{"compound": "ordered W0.75Mo0.25SeTe0.25S0.75", "space_group": "Pm, #6", "method": "HSEsol", "remark": "doubtful: it includes the strain energy of another functional's geometry", "enthalpy of mixing ΔH_mix from the Pm end members W3MoSe4Te4 and W3MoSe4S4 [meV atom⁻¹]": 9.497}